DFT results

Q: What does PBEsol ΔSCF on r2SCAN+rVV10 geometries give for a surface O atom (bonded to Si, and to Sb of the adsorbate; 0.4 Å below the adsorbate-free surface's top heavy atom) beside the adsorbed product of the step O-Sb(NMe2)2* + H2O → O-Sb(NMe2)(OH)* + HNMe2 (earlier: Sb(NMe2)3 binds at O-H and loses NMe2 as HNMe2) on (101) face of alpha-cristobalite SiO2 carrying 4.9 hydroxyls per square nanometre as single silanols (adsorbate coverage of 0.61 per nm²) (remark: its lab check passed, but had no case like this; the product may have lower forms; less sure, as electrons probably drifted into a level that the hole pulls down)?
A: The O 1s binding energy (referenced to the vacuum level of the adsorbate-free surface, calibrated to one measured line) is 537.26 eV and the O 1s binding energy shift relative to the substrate peak is -0.68 eV.

Task: estimate the PBEsol ΔSCF on r2SCAN+rVV10 geometries result for a surface O atom (bonded to H and Zn, and to Sn of the adsorbate; donating an H bond to O; 0.1 Å below the adsorbate-free surface's top heavy atom; one of 2 alike) beside the adsorbed product of the step O-H* + Sn(NMe2)4 → O-Sn(NMe2)3* + HNMe2 on hydroxylated wurtzite ZnO(10-10), with 3.0 terminal OH, 3.0 bridging OH and 3.0 H2O per nm² (coverage 0.75 per nm²) (remark: its lab check passed, but had no case like this; the product may have lower forms).
Answer: O 1s binding energy (referenced to the vacuum level of the adsorbate-free surface, calibrated to one measured line) 535.86 eV and O 1s binding energy shift relative to the substrate peak 0.81 eV

Q: What does r2SCAN ΔSCF on r2SCAN+rVV10 geometries give for a surface O atom (bonded to H and Hf, and to Zn of the adsorbate; donating an H bond to O; 0.1 Å below the adsorbate-free surface's top heavy atom) beside the adsorbed product of the step O-H* + ZnEt2 → O-ZnEt* + C2H6 on amorphous HfO2 with 6.7 OH per nm² (coverage 0.84 per nm²) (remark: its lab check passed, but had no case like this; one small patch, and a learned potential made the glass; the product may have lower forms)?
A: The O 1s binding energy (referenced to the vacuum level of the adsorbate-free surface, calibrated to one measured line) is 535.70 eV, the O 1s binding energy shift relative to the substrate peak is 1.35 eV, the initial-state O 1s chemical shift referenced to the substrate signal is 0.36 eV and the final-state component of the O 1s CLS (referenced to the substrate line) is 0.99 eV.

Task: estimate the HSE06 ΔSCF on r2SCAN+rVV10 geometries result for a surface O atom (bonded to H and 2 Al, and to Al of the adsorbate; donating 2 H bonds to O; level with the adsorbate-free surface's top heavy atom) beside the adsorbed product of the step O-AlMe(OiPr)* + H2O2 → O-Al(OMe)(OiPr)* + H2O (earlier: AlMe2(OiPr) monomer binds at O-H and loses Me as CH4) on hydroxylated α-Al2O3(0001), with 15.3 bridging OH per nm² (coverage 0.73 per nm²) (remark: its lab check passed, but had no case like this; the product may have lower forms).
Answer: O 1s binding energy (referenced to the vacuum level of the adsorbate-free surface, calibrated to one measured line) 535.72 eV and O 1s binding energy shift relative to the substrate peak 1.57 eV